First-principles data

PW6B95-D3(BJ)//ωB97X-D3(BJ) gives AlH(CH$_{3}$)$_{2}$ + SiCl$_{4}$ → AlH(CH$_{3}$)Cl + SiCl$_{3}$CH$_{3}$ (gas-phase ligand exchange) (remark: not checked against measurements) an activation enthalpy at 298 K relative to the separated reactants on the singlet surface of 67.9 kJ/mol. ωB97M(2)//PBE0-D3(BJ) gives the gas-phase reaction Sn(OtBu)2 → Sn(OH)(OtBu) + Me2C=CH2 (remark: not checked against measurements) a ΔH‡ (298 K), one step of 240.1 kJ/mol. PW6B95-D3(BJ)//ωB97X-D3(BJ) gives NbCl$_{5}$ + SiH(CH$_{3}$)$_{3}$ → NbHCl$_{4}$ + SiCl(CH$_{3}$)$_{3}$ (gas-phase ligand exchange) (remark: not checked against measurements) an activation enthalpy at 298 K relative to the separated reactants on the singlet surface of 37.2 kJ/mol. r2SCAN-D4//ωB97X-D3(BJ) predicts that the insertion SiH$_{2}$I$_{2}$(g) + SiCl$_{2}$(g) → SiHCl$_{2}$SiHI$_{2}$(g) (remark: the same calculation in ωB97M-V missed its lab check on activation energies) has an activation enthalpy at 298 K relative to the separated reactants on the singlet surface of 35.6 kJ/mol. PBE0-D3(BJ)//ωB97X-D3(BJ) predicts that the gas-phase oxidative addition Ir(MeCp) + H2O → IrH(MeCp)(OH) (remark: the same calculation in ωB97M-V missed its lab check on activation energies; strong spin-orbit coupling is left out) has an activation enthalpy at 298 K relative to the separated reactants on the triplet surface of -39.6 kJ/mol. r2SCAN-D4//ωB97X-D3(BJ) predicts that the gas-phase oxidative addition Ir(EtCp) + NH3 → IrH(EtCp)(NH2) (remark: the same calculation in ωB97M-V missed its lab check on activation energies; strong spin-orbit coupling is left out) has an activation enthalpy at 298 K relative to the separated reactants on the triplet surface of -89.2 kJ/mol. ωB97M(2)//PBE0-D3(BJ) gives the gas-phase reaction Ni(acac)2 → Ni(acac)(CH3) + CH3C(O)CHCO (acac: acetylacetonate) (remark: the same calculation in ωB97M-V missed its lab check on main-group barriers; the saddle lies below the separated products; a ground state's spin is unsure; a bond opens before this saddle, over an unknown barrier; the products need a change of spin) an enthalpy of activation at 298 K for a single step of 172.6 kJ/mol. r2SCAN+rVV10//PBE0-D3(BJ) gives the gas-phase reaction Al(C2H5)Br2 → AlHBr2 + C2H4 (remark: the same calculation in ωB97M-V missed its lab check on main-group barriers; the saddle lies below the separated products) an enthalpy of activation at 298 K for a single step of 134.3 kJ/mol. PBE0-D3(BJ) gives the gas-phase reaction Ga(OEt)3 + H2O → Ga(OH)(OEt)2 + EtOH (remark: not checked against measurements; the saddle lies below the separated products; the reactants first form a complex; the barrier from the reactants' complex may be much higher) a H$_{TS}$ − ΣH(separated reactants) at 298 K, one step of -40.9 kJ/mol and an activation entropy ΔS‡ at 298 K and 1 bar, elementary step, referenced to the isolated reactants of -152 J/(mol K). ωB97M-V//PBE0-D3(BJ) gives the gas-phase reaction Ta(OMe)5 + NH3 → Ta(NH2)(OMe)4 + MeOH (remark: not checked against measurements; the saddle lies below the separated products; the barrier from the reactants' complex may be much higher) a H$_{TS}$ − ΣH(separated reactants) at 298 K, one step of 11.6 kJ/mol, a single-step activation free energy from separated reactants at 298 K and 1 bar of 61 kJ/mol, a single-step activation free energy from separated reactants at 500 K and 1 bar of 95 kJ/mol and a single-step activation free energy from separated reactants at 700 K and 1 bar of 128 kJ/mol. RPBE//PBE0-D3(BJ) gives the gas-phase reaction AlH2F → AlH + HF (remark: the same calculation in ωB97M-V missed its lab check on main-group barriers) an enthalpy of activation at 298 K for a single step of 293.2 kJ/mol. PBE0-D3(BJ) gives the gas-phase reaction SiF3(NHtBu) → SiF3(NH2) + Me2C=CH2 (remark: not checked against measurements) a ΔH‡ (298 K), one step of 268.7 kJ/mol and a ΔS^‡ for one step at 298 K, 1 bar of 9 J/(mol K).